Calculated properties

SrMg₂CrN₄ in Pmn2₁ / r²SCAN / isochoric specific heat capacity (298 K) 0.593 J/g·K